DFT results

TiPt₆Sn (P4/mmm) by r2SCAN => lattice constant a 3.967 Å, cell parameter along the c axis 7.982 Å, density 17.68 g/cc, mean nearest-neighbour (NN) spacing 2.760 Å